r2SCAN+U shifted to the HSE06 gap gives Co3(AsO4)2 [P21/c] a direct absorption onset at α = 1 μm⁻¹ of 4.24 eV, a theoretical optical absorption onset relative to Eg of 0.68 eV, a direct absorption onset at α = 10 μm⁻¹ of 5.15 eV, an α_direct at λ = 589 nm of 0.00 per μm and an ideal solar cell efficiency for a 0.5 μm thick absorber with direct absorption only of 0.1 %. r2SCAN shifted to the HSE06 gap predicts that wolframite-type MgWO4 has a direct absorption onset at α = 1 μm⁻¹ of 4.95 eV, a theoretical optical absorption onset relative to Eg of 0.08 eV, a direct absorption onset at α = 10 μm⁻¹ of 5.17 eV, an α_direct at λ = 589 nm of 0.00 per μm and an ideal solar cell efficiency for a 0.5 μm thick absorber with direct absorption only of 0.0 %.